hcp Cu [P63/mmc], (0001) surface, 8.4 Å film by vdW-DF-cx (remark: doubtful: it includes the strain energy of another functional's geometry) -> surface energy 1.72 J/m2 [observed: Cu (phase not stated): mean surface energy = 1.72 J/m² (at the melting point)]